Task: estimate the PBEsol on HSE06 geometries result for Os_Al in alpha-alumina [R-3c] (charge -2, spin 1/2, about C1 symmetry, nucleus: Al with 6 O at 1.79 to 2.15 Å, 2.59 Å from the atom with the most spin) (remark: this charge is never the stable one; the isotropic part lacks core polarization).
Answer: isotropic hyperfine parameter a for ²⁷Al 52.4 MHz and ²⁷Al anisotropic hyperfine constant b (A∥ = a + 2b) 2.19 MHz